According to DFT (PBEsol), Sr₃CaS₄ (P4/mmm) has a Debye temperature from elastic constants of 358.7 K.
According to DFT (PBEsol), Cd₄SSe₂Te (I4̄2m) has a Debye temperature from elastic constants of 183.1 K.
At the GFN1-xTB (tight binding) level, WSi₅C₆ (C222) shows a Debye temperature from elastic constants of 614.4 K.
According to DFT (PBEsol), InAl₃N₂As₂ (P3m1) has a Debye temperature from elastic constants of 353.9 K.
According to DFT (PBEsol), TaIr (P4/mmm) has a Debye temperature from elastic constants of 329.1 K.
At the DFT (PBEsol) level, CrW₂ (C2/m) shows a Debye temperature from elastic constants of 391.3 K.
According to HSE06 hybrid DFT, ScPt2Ga (P4/mmm) has a Debye temperature from elastic constants of 277.9 K.
At the DFT (PBEsol) level, MgBeZn₄Se₆ (P3m1) shows a Debye temperature from elastic constants of 279.2 K.
According to DFT (PBEsol), BaMgTe2 (P4/mmm) has a Debye temperature from elastic constants of 195.7 K.
According to DFT (PBEsol), K2AuCuS2 (C2/m) has a Debye temperature from elastic constants of 150.6 K.
According to DFT (PBEsol), MoTaNbAl₉ (Fmm2) has a Debye temperature from elastic constants of 562.4 K.
According to DFT (PBEsol), MgTeSe₄ (P2/c) has a Debye temperature from elastic constants of 166.3 K.